Simulation summary

Crystal & Case & Theory & Remark & Result \\
\hline
surface step NH₃* + O* → NH₂* + OH* on the Hf/N-terminated (100) face of HfN & - & RPBE//rev-vdW-DF2 & not checked against measurements & ΔE_rxn (species adsorbed separately) -0.45 eV \\
gas-phase dissociative electron attachment e⁻ + AsMe2(NEtMe) → AsMe(NEtMe) + CH3⁻ & - & ωB97M-V//ωB97X-D3(BJ) & not checked against measurements & thermochemical threshold at 0 K 2.56 eV \\
the reaction Ru(PhEt)(chd)* → Ru(chd)* + PhEt* on Ru(10-15) precovered with 5.9 O per nm² & 1.69 nm² cell, PhEt: ethylbenzene, chd: 1,3-cyclohexadiene & harmonic transition-state theory on rev-vdW-DF2 & this method missed its lab check on clean surfaces' barriers; a bond is so stretched that an adsorbate may be little more than its pieces; the layer rearranges into a higher form than its reference, and a lower one may exist; the search may have missed a lower arrangement of the layer; may be too fast, as any rise to the separated fragments isn't counted & log10(k1/s⁻¹), forward step, T = 200 °C 13.0; log10(k1/s⁻¹), forward step, T = 300 °C 13.1; log10(k1/s⁻¹), forward step, T = 400 °C 13.1 \\
amorphous InGaZnO_x (In/Ga/Zn molar ratio 2/3/1) & metal atom (of those within 4 Å) whose 1s level changes most at an O vacancy (charge +2) & HSE06 ΔSCF on r2SCAN geometries & not checked against measurements; a learned potential made the glass; without the cell's charged background, about 0.2 eV higher per unit of positive charge; some sites include a lasting rearrangement of the glass & avg. ΔBE(In 3d) (4 sites bonded to 4 O, vs. mean In BE of the defect-free film) 0.66 eV; avg. ΔBE(In 3d) (9 sites bonded to 5 O, vs. mean In BE of the defect-free film) 0.52 eV; Zn 2p core-level shift (CLS) averaged over 4 Zn sites and referenced to the mean Zn binding energy in the defect-free film 0.44 eV; ΔEB(Zn 2p) relative to the Zn average in the defect-free film (minimum of 4 Zn sites) 0.01 eV; Zn 2p core-level binding energy shift relative to the Zn average in the defect-free film (maximum over 4 sites where the atom is Zn) 0.96 eV \\
anatase TiO₂(001) with a terminal hydroxyl coverage of 4.7 OH/nm² & reaction O-H* + (O)2Ti(NMe2)2* → (O)3Ti(NMe2)* + HNMe2 (later ligand exchange; following O-H* + Ti(NMe2)4 → O-Ti(NMe2)3* + HNMe2 and then O-H* + O-Ti(NMe2)3* → (O)2Ti(NMe2)2* + HNMe2; the grafted Ti is bonded to two O of the surface), lateral cell area of 1.28 nm² & r2SCAN+rVV10 & not checked against measurements; other bonds change too; the proton has already passed before the step; the starting fragment isn't quite the equation's & reaction energy with products at infinite separation 0.62 eV; reaction energy to the adsorbed products, before desorption -0.88 eV; energy needed to release the adsorbed product into the gas phase 1.50 eV \\
F interstitial in amorphous Ga-Zn-O (Ga:Zn = 5:1) & EF at the CBM, referenced to ½F₂ & HSE06 (relaxed in HSE06) & a learned potential made the glass; not checked against measurements & standard deviation of the formation energy over sites, charge state -1 0.18 eV \\
Mn migration along the Σ5 (210)[001] symmetric tilt grain boundary in fcc Ir & - & r²SCAN & this method missed its lab check & Arrhenius activation energy for diffusion along [001], including any point-defect formation term 2.72 eV; Arrhenius activation energy for diffusion along [12̄0], including any point-defect formation term 2.88 eV; activation energy difference relative to bulk diffusion, along the easiest direction -1.56 eV; Qgb − Qv + E_seg (minimum over directions, E_seg < 0 for segregation) -1.67 eV \\
antipolar orthorhombic (Pbca) Hf0.5Zr0.5O2 with Sr on 3.12% of the cation sites and compensating vacancies on 1.56% of the O sites & clamped to the polar phase's (001) plane at 0% biaxial strain, in its own lowest orientation, one quasi-random Zr16Hf15SrO63 cell & r²SCAN & not checked against measurements & energy relative to the polar orthorhombic Pca2_1 film -12.4 meV per formula unit \\